Simulation summary

low-density non-crystalline InGaZnO4 (mass density 5.53 g/cm³), In atom (bonded to 5 O; 3.26 Å from the defect) at interstitial H (charge -1; as H on metal; nearest metals In at 1.8 Å, In at 2.0 Å, In at 3.3 Å, Zn at 3.4 Å and Ga at 3.4 Å)
functional: LAK on r²SCAN geometries
remark: such values missed their lab check, which had only other elements; a learned potential made the glass; usually not the lowest form at this charge
indium-115 quadrupolar coupling C_Q: 247 MHz